We ran r²SCAN+rVV10, averaged at 300 K on monoclinic Sn(SO4)F2 (P21/c, monoclinic) and found that its avg. mh* is 4.02 m_0.
We ran r²SCAN, without spin-orbit coupling, averaged at 300 K, over all directions on tetragonal Zn2SnSiP4 (I-4, tetragonal) and found that its avg. mh* is 0.46 m_0.